First-principles data

| Crystal | Symmetry | Theory | a-axis lattice constant [Å] | c lattice constant [Å] | D_calc [g/cm^3] | Mean NN distance [Å] | avg. NN distance (Cl) [Å] |
|---|---|---|---|---|---|---|---|
| MgCs2Cl4 | #139 | HSE | 5.131 | 17.02 | 3.201 | 2.815 | 2.529 |